Simulation summary

- monoclinic RhCo6Ni (Pm): TPSS net magnetic moment μ 1.43 μB per atom
- MgMn3Cr4O12 (Im-3): PBE+U net magnetic moment μ 1.15 μB per atom
- monoclinic MnC2O6 (P2_1/c), FM: PBE+D3(BJ) net magnetic moment μ 0.33 μB per atom
- CrNiSe2 (P-3m1), at 5 GPa: r²SCAN net magnetic moment μ 0.50 μB per atom